Simulation summary

pristine RuAl(110), surface Ru atom (bonded to H, 6 Al and 4 Ru, and to C and N of the adsorbate; 0.2 Å above the adsorbate-free surface's top heavy atom) beside reacted Ta(NMe2)5 (split into C8H24N4Ta (on Al and Ru), C2H5N (on Al and Ru) and H (on Ru)), surface coverage 1.00 nm⁻² by PBEsol ΔSCF on r²SCAN+rVV10 geometries (remark: its lab check passed, but had no case like this; other products may be lower) → Ru 3d5/2 chemical shift referenced to the substrate's own Ru 3d5/2 line 0.86 eV